r²SCAN gives an O atom (bonded to 2 In and 1 Ga; 2.83 Å from the defect) at an O vacancy holding one H (charge -1; as H on metal; the missing O was bonded to 2 In and 2 Zn; nearest metals Zn at 2.1 Å, In at 2.2 Å, In at 2.3 Å, Zn at 2.3 Å and Ga at 3.4 Å) in InGaZnO₄ (amorphous, low density, 5.24 g/cm³) (remark: such values missed their lab check; a learned potential made the glass; it may ionize in a larger cell; metals trap two of the electrons, and in HSE06 such forms are almost never as stable as charge +1) a ¹⁷O NMR quadrupolar coupling parameter C_Q of 5.21 MHz and a quadrupole asymmetry parameter η of 0.10.